First-principles data

[DFT-PBEsol] orthorhombic ZnTiO3 in Cmc21: average volume per atom = 10.5 Å^3/atom